| formula | symmetry | system | method | result |
|---|---|---|---|---|
| W₂Ta₃Ni | P4/mmm | [001], [100] shear strain component = +6.75% | MN15-L | density of states within about 0.2 eV of the Fermi level 0.886 states/eV per atom |
| Al₂Sn₂O₇ | C2/c | lattice parameters set to Al₂Ge₂O₇ values | HSE06 | calculated band gap 3.9 eV |